DFT-LDA gives Ta₃HfSi₂ (#42) an average DOS within approximately ±0.4 eV of the Fermi level of 0.575 states/eV per atom. HSE03 gives neutral interstitial H (Hᵢ) in Sn₂In₅ (#12) (28-atom simulation cell) an average DOS within approximately ±0.4 eV of the Fermi level of 0.428 states/eV per atom.